DFT results

Formula	System	Method	Remark	Initial-state Ga 1s core-level binding energy shift relative to the Ga average in the defect-free film [eV]	Initial-state contribution to the Ga 1s binding energy shift, referenced to the same atom with no defect present [eV]
amorphous oxide of Ga and Zn in the atomic ratio 5:1	Ga atom (bonded to 5 O; 3.26 Å from the defect) at interstitial H (charge +1; as a hydroxyl; nearest metals Ga at 2.5 Å, Ga at 2.6 Å, Ga at 2.6 Å, Ga at 2.7 Å and Ga at 3.3 Å)	DFT (r2SCAN)	not checked against measurements; a learned potential made the glass; includes a lasting rearrangement of the glass; without the cell's charged background, about 0.2 eV higher per unit of positive charge; with the core hole its sign may differ	-0.49	0.35
amorphous In-Ga oxide (In:Ga = 1:5)	Ga atom (bonded to 4 O; 3.36 Å from the defect) at an O vacancy (charge 0; the missing O was bonded to 3 Ga; nearest metals Ga at 1.4 Å, Ga at 1.8 Å, Ga at 2.2 Å, Ga at 3.4 Å and Ga at 3.4 Å)	DFT (r2SCAN)	not checked against measurements; a learned potential made the glass; with the core hole its sign may differ	0.44	0.19
amorphous Ga2O3 (a-Ga2O3)	Ga atom (bonded to 5 O; 2.65 Å from the defect) at an O vacancy with one H 2.4 Å away (charge -1; as H on metal; the missing O was bonded to 4 Ga; the metals nearest to the vacant site are Ga at 1.2 Å, Ga at 1.5 Å, Ga at 3.2 Å, Ga at 3.4 Å and Ga at 3.4 Å)	DFT (r2SCAN)	not checked against measurements; a learned potential made the glass; metals trap two of the electrons; without the cell's charged background, about 0.2 eV higher per unit of positive charge; with the core hole its sign may differ	-0.03	-0.09
amorphous phase of In-Ga-Zn-O with 1:1:2 cation stoichiometry	Ga atom (bonded to 4 O; 2.99 Å from the defect) at interstitial H (charge -1; as H on metal; nearest metals Zn at 1.6 Å, Zn at 1.9 Å, Ga at 2.5 Å, Zn at 2.6 Å and Ga at 3.0 Å)	DFT (r2SCAN)	not checked against measurements; a learned potential made the glass; usually not the lowest form at this charge; without the cell's charged background, about 0.2 eV higher per unit of positive charge; with the core hole its sign may differ	-0.20	-0.03
amorphous phase of In-Ga-Zn-O with 1:4:1 cation stoichiometry	Ga atom (bonded to 4 O; 3.79 Å from the defect) at an O vacancy (charge 0; the missing O was bonded to 1 Ga and 2 Zn; nearest metals Zn at 1.5 Å, Ga at 1.7 Å, Zn at 1.9 Å, Ga at 3.2 Å and In at 3.6 Å)	DFT (r2SCAN)	not checked against measurements; a learned potential made the glass; includes a lasting rearrangement of the glass; with the core hole its sign may differ	0.04	0.09
amorphous oxide of In and Ga in the atomic ratio 1:2	Ga atom (bonded to 4 O; 3.86 Å from the defect) at an O vacancy holding one H (charge +1; as H on metal; the missing O was bonded to 1 In and 2 Ga; nearest metals Ga at 1.8 Å, Ga at 1.9 Å, In at 2.1 Å, Ga at 3.0 Å and Ga at 3.3 Å)	DFT (r2SCAN)	not checked against measurements; a learned potential made the glass; without the cell's charged background, about 0.2 eV higher per unit of positive charge; with the core hole its sign may differ	0.33	-0.02
amorphous In-Ga-Zn oxide (In:Ga:Zn = 2:3:1)	Ga atom (bonded to 5 O; 3.68 Å from the defect) at an O vacancy holding one H (charge -1; as H on metal; the missing O was bonded to 2 In, 1 Ga and 1 Zn; nearest metals In at 2.1 Å, Zn at 2.1 Å, Ga at 2.3 Å, In at 2.9 Å and Ga at 3.4 Å)	DFT (r2SCAN)	not checked against measurements; a learned potential made the glass; it may ionize in a larger cell; metals trap two of the electrons, and in HSE06 such forms are almost never as stable as charge +1; without the cell's charged background, about 0.2 eV higher per unit of positive charge; with the core hole its sign may differ	-0.64	-0.02
amorphous In-Ga-Zn oxide (In:Ga:Zn = 2:1:3)	Ga atom (bonded to 4 O; 3.68 Å from the defect) at interstitial H (charge +1; as a hydroxyl; nearest metals In at 2.5 Å, In at 2.7 Å, In at 2.8 Å, Zn at 2.9 Å and Zn at 3.1 Å)	DFT (r2SCAN)	not checked against measurements; a learned potential made the glass; without the cell's charged background, about 0.2 eV higher per unit of positive charge; with the core hole its sign may differ	0.04	0.01